r2SCAN+rVV10 predicts that Cs2LiYCl6 (P-3m1) has a crystal density of 3.29 g/cc, a decomposition energy (negative if stable) of 27 meV/atom and a cohesive energy (E_coh) of 4.05 eV per atom. As measured, Cs2LiYCl6 (Fm-3m) has a density of 3.31 g/cm³. r2SCAN+rVV10 gives Sr2AgO2I2 (I4/mmm) a crystal density of 5.53 g/cc, a decomposition energy (negative if stable) of 61 meV/atom, a cohesive energy (E_coh) of 4.09 eV per atom and a DOS at the Fermi level of 0.11 per eV per atom.